Simulation summary

When W on the Si site at the (011) twin boundary in C54 TiSi₂ (substituting for Si 1.1 Å from the boundary plane, one solute atom per 1.13 nm², with a the shortest axis and c the longest) is calculated with r2SCAN meta-GGA (remark: not checked against measurements), the impurity segregation energy with respect to a substitutional lattice site in bulk TiSi₂ (negative if bound) is -0.32 eV.

We ran transition-state theory on optB88-vdW//r2SCAN+rVV10 on the reaction Hf(NEtMe)4 → HfC12H32N4(H)* (in which the surface's O-H bond parts, with what it took from the surface in brackets; Hf(NEtMe)4 = tetrakis(ethylmethylamido)hafnium) at a full inhibitor layer of aniline (bound by aniline + OH* → C6H6N* + H2O; 4.2 per nm²) on amorphous HfO₂ with 6.7×10¹⁴ OH/cm² (1.19 nm² cell, gas at 10 Pa) (remark: not checked against measurements; a surface atom is drawn up, over an unknown barrier; an unconfirmed saddle; crowded by its periodic images; one patch of a glass that a learned potential made; with estimated vibrations) and found that its log10 of the rate constant from the adsorbed state in s⁻¹ at 250 °C is -8.7.

We ran rev-vdW-DF2//r2SCAN+rVV10 on the reaction 1/2 F2(g) → F(surface) on Ru(0001) surface carrying 11.9 adsorbed fluorine atoms per nm², with no termination before adsorption (0.76 nm² cell) (remark: r2SCAN+rVV10 missed its lab check) and found that its mean reaction energy between zero coverage and this coverage is -2.92 eV and its mean energy change of the reaction on going from 7.9 nm⁻² to this coverage is -2.70 eV.

When a Zn atom (bonded to 3 O; to 4 O without the defect; 2.32 Å from the defect) at an O vacancy (charge 0; the missing O was bonded to 1 In, 1 Ga and 2 Zn; nearest metals Zn at 1.5 Å, Ga at 2.0 Å, Zn at 2.3 Å, In at 2.9 Å and Ga at 3.3 Å) in amorphous InGaZnO₄ is calculated with r2SCAN meta-GGA (remark: not checked against measurements; a learned potential made the glass; with the core hole its sign may differ), the Zn 1s binding energy shift in the initial-state approximation, relative to the Zn mean in the pristine film is 1.21 eV and the change in the atom's initial-state Zn 1s binding energy on introducing the defect is 0.75 eV.

We ran r2SCAN meta-GGA on a near-interface Si dangling bond with one Si–Si and two Si–O back bonds in a stack of SiO₂ on Si₀.₇₅Ge₀.₂₅(110) coherently strained to Si (1.4 Å into the amorphous SiO2 from interface 1) (remark: one site in one model; the same calculation in HSE06 missed its lab check) and found that its disproportionation energy U_eff for 2 D^q → D^(q+1) + D^(q−1), q = 0 is 0.92 eV.

We ran BEEF-vdW on rev-vdW-DF2 geometries on an ordered monolayer of the alkene C4H8 (Si-H* + R-CH=CH2 → Si-CH2CH2R*, R = ethyl) on H-terminated Si(111) (one H per surface Si atom) (remark: not checked against measurements; a small difference, which magnifies errors) and found that its grafting energy per additional molecule between grafting densities of 3.13 and 3.91 nm⁻² (negative = favourable) is -1.2 eV and its grafting energy per additional molecule between grafting densities of 3.91 and 5.21 nm⁻² (negative = favourable) is 0.2 eV.

We ran r2SCAN+rVV10//rev-vdW-DF2 on WO₂I₂_ads on tungsten (110) (remark: the same calculation in rev-vdW-DF2 missed its lab check; some starts fell apart, so it may be short-lived) and found that its chemisorption or physisorption energy (negative if bound) is -6.04 eV and its formation energy w.r.t. W(s) + HI(g) + H₂O(g) + H₂(g) is -6.58 eV.

We ran HISS on Ca on Si's site in 4H-SiC (P63mc) (on the quasi-cubic site of Si, net spin 2 μB at charge 0 and 1 μB at charge -1) (remark: the spin is unsure; this method missed its lab check) and found that its (0/-) level relative to the valence band maximum is 1.38 eV and its (0/-) level's depth below the conduction band minimum is 2.30 eV.

When a free-standing (001) nanofilm (thickness 0.78 nm) of molybdenum disilicide (No. 139) (6 atomic layers, both faces Si-terminated and cut 1.29 Å above the next Mo layer, with 9.7 O atoms/nm² adsorbed in an ordered layer on the top face, 300 K, current along [010], by projection on atomic spheres) is calculated with r2SCAN meta-GGA (remark: partly reconstructed from the ideal cut), the fraction of the ballistic conductance carried by layer 6 from the top (Si) is 13.7 %.

We ran r2SCAN meta-GGA on substitution of Si by Sb at the coincidence interface formed by the Si-terminated (111) surface of CoSi₂ and the N-terminated (0001) surface of WC-type TaN (most stable site, one solute atom per 0.86 nm², matched at 7:12 surface cells, rotated by 10.9°, TaN strained by -2.2% and -2.2%) (remark: an idealized interface, with no sites tried inside the TaN; a lower structure may exist; the clean interface may be only metastable) and found that its minimum Sb-Co distance from the solute is 2.47 Å, its minimum Sb-Si distance from the solute is 2.78 Å, its minimum Sb-N distance from the solute is 2.87 Å, its q_Bader of the Sb solute is 0.23 e and its atomic volume of the Sb solute (Voronoi) is 15.9 Å^3.

When PbH(g) + e⁻ → Pb(g) + H⁻(g) is calculated with CCSD(T)//ωB97X-D3(BJ) (remark: not checked against measurements; an atom's spin-orbit lowering may be too small), the 0 K thermochemical threshold energy is 1.22 eV.

We ran rev-vdW-DF2//r2SCAN+rVV10 on the reaction O-H* + SiMe3(NMe2) → O-SiMe3* + HNMe2 (first ligand exchange) on hydroxylated wurtzite ZnO(0001), with 5.6 bridging OH per nm² (1.08 nm² cell) (remark: r2SCAN+rVV10 missed its lab check on barriers; a higher saddle may lie on the way; a more strongly bound state lies off this path; the polar slab has an unscreened field) and found that its barrier height referenced to the adsorbed state is 0.83 eV and its overall barrier height, largest energy difference between any state and a later, higher one, counting desorption is 0.83 eV.

When HfCl4 adsorbed on a full inhibitor layer of (dimethylamino)trimethylsilane (bound by SiMe3(NMe2) + H* → SiC3H9* + C2H7N; 2.5 per nm²), less one molecule per cell, on amorphous Si₂N₂O (1.7 NH₂/nm², 3.4 OH/nm², 3.4 NH/nm²) (1.18 nm² cell) is calculated with r2SCAN+rVV10 (remark: one patch of a glass that a learned potential made; the slab has a lower form), the minimum interatomic distance between Cl of the adsorbed molecule and H of the substrate surface is 2.47 Å, the closest approach of the molecule's Hf to any inhibitor C atom is 2.79 Å, the minimum interatomic distance between Hf of the adsorbed molecule and O of the substrate surface is 2.26 Å, the Δz of the precursor's Hf from the undisturbed layer's top heavy atom, positive above it is -1.1 Å and the Q_Bader(adsorbate) is -0.10 e.

When the reaction SnCl₂Br₂(g) → SnClBr₂(g) + Cl(g) is calculated with r2SCAN-D4//ωB97X-D3(BJ) (remark: not checked against measurements), the 0 K bond dissociation energy is 3.41 eV.

We ran r2SCAN on PBEsol geometries on random vacancies on the Ti sublattice of titanium nitride (No. 225) (5.8 per 100 lattice sites, or 12% of the Ti sites) and found that its estimated relative weight of Ti states in the Fermi-level PDOS is 87 % and its estimated relative weight of N states in the Fermi-level PDOS is 13 %.

When atomic boron overlayer on the molybdenum (110) surface (1.12 nm² cell) is calculated with RPBE//rev-vdW-DF2, the adlayer formation energy per adsorbate at 0.9/nm², with gaseous BH₃ and H₂ as reference states is -0.77 eV, the adlayer formation energy per adsorbate at 5.3/nm², with gaseous BH₃ and H₂ as reference states is -1.21 eV, the adlayer formation energy per adsorbate at 10.7/nm², with gaseous BH₃ and H₂ as reference states is -1.23 eV, the adlayer formation energy per adsorbate at 22.3/nm², with gaseous BH₃ and H₂ as reference states is -1.17 eV and the adlayer formation energy per adsorbate at 23.2/nm², with gaseous BH₃ and H₂ as reference states is -1.17 eV.

We ran r2SCAN meta-GGA on substitutional Hg on the Zr site (Hg_Zr) in monoclinic zirconium dioxide (net spin 0 μB at charge 0 and 1 μB at charge -1, in a metastable form at charge -1) (remark: one charge is never the lowest (negative U); one vibration describes it poorly; such values missed their lab check) and found that its effective phonon frequency ħΩ for charge state 0 in the 0/-1 configuration coordinate diagram is 52 meV, its S (q = -1, from the q = 0 geometry) is 110 and its effective phonon frequency ħΩ for charge state -1 in the 0/-1 configuration coordinate diagram is 35 meV.

We ran PBE0-D3(BJ)//ωB97X-D3(BJ) on the gas-phase dissociative ionization e⁻ + Sn(NMe2)2 → Sn(NMe2) + NMe2⁺ + 2 e⁻ (remark: not checked against measurements; a ground state's spin is unsure; the ion is taken intact, though it has a lower isomer) and found that its 0 K thermochemical threshold energy is 11.09 eV.

When a W atom (bonded to 1 O at 2.12 Å and 10 W at 2.61 to 3.29 Å; in the electrode's outer plane) in a stack of amorphous HfO₂ sandwiched between two W(110) electrodes is calculated with LAK ΔSCF on r2SCAN geometries (remark: atoms' shifts narrowly missed their lab check; one small model of the interface; the stack has a lower, rebuilt form), the EB(W 4f7/2) relative to EF, calibrated to one measured peak is 31.30 eV and the ΔBE (W 4f, vs. electrode-interior mean) is 0.14 eV.

When a Mo-on-Si antisite defect (Mo_Si) in trimolybdenum silicide (No. 223) is calculated with LAK + defect scattering theory (remark: not checked against measurements), the residual resistivity per atomic percent in the dilute limit is 21.8 μΩ cm per at.%.

When randomly distributed substitutional H on N sites in dimolybdenum nitride (No. 141) (6.2 per 100 lattice sites, or 19% of the N sites) is calculated with r2SCAN on PBEsol geometries (remark: the perfect host distorts too; even the perfect host changes shape in PBEsol, so it may not keep this structure), the N(EF) is 0.50 states/(eV atom).

We ran transition-state theory on rev-vdW-DF2//r2SCAN+rVV10 on the reaction RuO4 → RuO3* + O* at a full inhibitor layer of pyrrole (bound by pyrrole → C4H4N* + ½ H2; 4.0 per nm²) on Cu(111) (clean surface) (1.48 nm² cell, gas at 10 Pa) (remark: not checked against measurements; its electronic state is in doubt; the inhibitors move aside, over an unknown barrier; with estimated vibrations) and found that its kB T² d ln k/dT for the reaction from the adsorbed state at 250 °C is 1.20 eV, its log10 of the rate constant from the adsorbed state in s⁻¹ at 250 °C is 1.6, its log10 kr (reverse reaction, kr in s⁻¹) at 250 °C is 7.1 and its log10 of the forward turnover frequency in s⁻¹ at 250 °C, neglecting the reverse reaction is 1.6.

When substitutional Cr on the Ga site (Cr_Ga) in gallium nitride is calculated with HSE06 hybrid DFT (remark: this method missed its lab check), the highest stable charge state is 1 e and the lowest thermodynamically stable charge state is -1 e.

When Ge/Ti co-doped tetragonal Hf₀.₅Zr₀.₅O₂ (P42/nmc) with 3.12% Ge and 3.12% Ti on the cation sites (stress-free, one quasi-random Hf15Zr15GeTiO64 cell) is calculated with HSE06 hybrid DFT (remark: not checked against measurements; the tetragonal cell is distorted, and is tetragonal only on average), the computed energy gap (counting any defect levels) is 5.19 eV.

When a vacancy of O in cubic Y2O3 (Ia-3) (charge -1, spin 1/2, about C1 symmetry, nucleus: Y with 6 O at 2.24 to 2.38 Å, 3.9 Å from the atom with the most spin) is calculated with r2SCAN on HSE06 geometries, the net spin within the atom's Voronoi cell is 0.085 electrons.

When the aqueous wet-etch step in which two HF together break the Si-O bond of the SiO₂ model Si(OH)₃-OSiH₃ (3 further explicit waters, etchant at 1 mol/L, its parts already together, associative path) is calculated with PBE0-D3(BJ)/SMD//B3LYP-D4 (remark: this method missed its lab check; in ωB97M-V/SMD it lies below a neighboring minimum, so is no barrier from that side), the relative Gibbs energy of TS3 (Si-O scission, 25 °C, separated reactants = 0) is 44.9 kJ mol⁻¹.

When the band of the bend of OH bonded to Si (mixed with the motion of the slab's own bonds; antisymmetric Si-O stretch of OH bonded to Si; the 2nd highest in wavenumber of 4 such; 2 modes per cell) on amorphous SiO2 with 4.1 OH per nm² (1.5 nm² cell) is calculated with r2SCAN+rVV10 (remark: such values missed their lab check in r2SCAN+rVV10; one small patch, and a learned potential made the glass), the intensity-weighted band center in the harmonic approximation is 1051 1/cm and the harmonic frequency with H replaced by D is 1010 1/cm.

When gaseous SiFClBr (name: bromochlorofluorosilyl radical) is calculated with ωB97X-D3(BJ), the spin population (Hirshfeld) of the chlorine atom is 0.12 and the spin population (Hirshfeld) of the bromine atom is 0.14.

We ran rev-vdW-DF2 on the surface reaction CH₃NH* → CH₂NH* + H* on the Ni-terminated δ-Ni₂Si(100) surface (axes b < a < c) (remark: not checked against measurements) and found that its energy of reaction with all species adsorbed separately is 0.52 eV.

We ran r2SCAN with a full core hole on an O atom (neighbours Zn at 2.10 Å (which has 6 O), In at 2.11 Å (6 O), In at 2.20 Å (5 O), In at 2.28 Å (6 O)) in a-InGaZnO (In:Ga:Zn = 2:1:2) (defect-free, quenched sample 4, 1 eV broadening, energy scale calibrated to ZnO's measured peak) (remark: not checked against measurements; a learned potential made the glass) and found that its maximum cross-section σ_max of the 1st of 5 O K-edge absorption peaks is 0.87 Mb, its X-ray absorption cross-section σ at the 2nd of 5 O K-edge peaks is 0.80 Mb, its O K-edge XANES peak cross-section (peak 3 of 5) is 0.76 Mb, its σ_peak (O K-edge, peak 4 of 5) is 0.77 Mb and its σ_peak (O K-edge, peak 5 of 5) is 0.33 Mb.

When Si diffusion via vacancies in hafnium nitride (No. 225) (on Hf's site, paired with a vacancy of Hf) is calculated with optB86b-vdW on r2SCAN geometries (remark: not checked against measurements), the solute–vacancy binding energy (positive = attractive) is 0.24 eV.

When the gas-phase dissociative electron attachment e⁻ + CMe → C + CH3⁻ is calculated with PBE0-D3(BJ)//ωB97X-D3(BJ) (remark: not checked against measurements), the 0 K thermochemical threshold energy is 3.91 eV.